Simulation summary

[r2SCAN on r2SCAN+rVV10 geometries] a free-standing (100) film of 8 cation layers cut from tetragonal (P42/nmc) HfO2, indexed on a 3.6 × 3.6 × 5.2 Å cell, with 1 NH3 taken up on each face per 37 Å² cell (remark: not checked against measurements; it may have no barrier to the lower form; only metastable): surface energy (mean of both faces, relative to the crystal and free NH3 at 0 K) = 1.0 J/m2, energy relative to the bulk monoclinic (P21/c) phase and free NH3 at 0 K = 442.5 meV per cation